Calculated properties

short-circuited Pt(111)/wurtzite Al₀.₆₇Sc₀.₃₃N(0001)/Pt(111) capacitor, 8 cation planes thick, ordered alloy with zigzag chains of the rarer cation, fcc Pt strained to fit the film, abrupt single-domain model, with Si in place of all the outermost cations at its top interface, polarized toward the top interface, at the interface that the polarization points toward
functional: r²SCAN+rVV10
remark: not checked against measurements; an electrode reconstructed; the film reconstructed here
N_contacts/A for N(film)–Pt(electrode): 3.6 per nm²
minimum d(N–Pt) across the interface (film N, electrode Pt): 2.14 Å
average N(film)–Pt(electrode) contact distance: 2.14 Å
N_contacts/A for Si(film)–Pt(electrode): 25.3 per nm²
minimum d(Si–Pt) across the interface (film Si, electrode Pt): 2.26 Å
average Si(film)–Pt(electrode) contact distance: 2.45 Å